WC+SOC run on In2AuPd in P4/mmm, #123, at 15 GPa finished: density of states N(E) averaged over approximately EF ± 0.2 eV = 0.241 states/eV per atom, mean carrier speed at the Fermi energy = 11.09 10⁵ m/s
PET-OMAD-S (machine-learned potential) run on Ta6Zn2AlIn3 in I4mm finished: frequency of the lowest Γ-point optical mode (negative values denote imaginary frequencies) = 59.44 cm⁻¹